First-principles data

| Crystal | Symmetry | System | Method | Result |
|---|---|---|---|---|
| ordered Mg₁.₈₇₅Cd₀.₁₂₅Rh | Imm2, no. 44 | - | revTPSS | density of states within about 0.4 eV of the Fermi energy 0.418 states/eV per atom |
| Al₃Co₃Si | R3̄m, no. 166 | Bi substituting for Si (BiSi), substituted fraction x = 1/4 | r2SCAN | density of states within about 0.4 eV of the Fermi energy 0.390 states/eV per atom; DOS spin polarization near EF 12.47 %; highest spin magnetic moment among all atomic sites 0.636 Bohr magnetons |
| PtRu₅ | P6̄2m, no. 189 | neutral Ru vacancy (VRu) (next to 2 Pt and 10 Ru), 36-atom host supercell | HSE06 | density of states within about 0.4 eV of the Fermi energy 0.722 states/eV per atom |
| BaAg6P2 | P4/mmm | La substituting for Ba, 1 in 4 | BLYP | density of states within about 0.4 eV of the Fermi energy 0.318 states/eV per atom |